DFT results

compound	symmetry	functional	vibrational free energy (50 K) [meV/atom]	vibrational free energy (100 K) [meV/atom]	vibrational free energy (200 K) [meV/atom]	vibrational free energy (298 K) [meV/atom]	vibrational free energy (600 K) [meV/atom]	vibrational free energy (1000 K) [meV/atom]
triclinic C₈H₁₀CoN₄O₆S₂	P-1	r²SCAN+rVV10	185	184	178	168	117	8
Ag2CdGeTeSe3	Cm	r²SCAN+rVV10	20	12	-18	-59	-229	-515
rhombohedral K₂Pb(OH)₆	R-3	r²SCAN	155	153	143	128	51	-97
monoclinic SrCO₃	P2₁/m	r²SCAN	96	94	83	66	-20	-184
tetragonal Ni₃P	I-4	r²SCAN	42	40	27	4	-107	-314
RbCr(SO4)2	P-3	r²SCAN+U	92	90	80	64	-15	-172
orthorhombic CuScSnS₄	Imma	r²SCAN	38	35	19	-6	-127	-346
rhombohedral Rb₄MgF₆	R-3c	r²SCAN	34	30	11	-19	-152	-387